With r2SCAN+rVV10, we obtain for ordered Mn2Ga0.5Al2.5 (010) [C2/m] (film thickness 7.9 Å) a work function of 4.62 eV. Calculations on PrAsTe (010) [Pnma] (film thickness 4.1 Å) with GGA-PBEsol yield a work function of 4.70 eV. With r²SCAN, we obtain for Fe4PtNi3 (11-20) [R3m] (film thickness 3.8 Å) a work function of 4.33 eV. Calculations on CaSc4Ga5 (110) [P4/mmm] (film thickness 9.5 Å) with r²SCAN yield a work function of 3.65 eV.